tetragonal Mn4N3 (P4/mmm, #123) | r2SCAN | volumetric mass density 6.12 g/cm^3 | energy above the convex hull of competing phases 17 meV atom⁻¹ | cohesive energy 4.47 eV per atom | electronic density of states at the Fermi level N(E_F) 0.32 per eV per atom